First-principles data

crystal	system	method	remark	segregation energy relative to a substitutional site in bulk Ru (negative = favorable segregation) [eV]
P at the (21-31) twin boundary in hcp Ru	substituting for Ru 0.9 Å from the boundary plane, one solute atom per 0.93 nm²	r²SCAN	this method missed its lab check	-1.84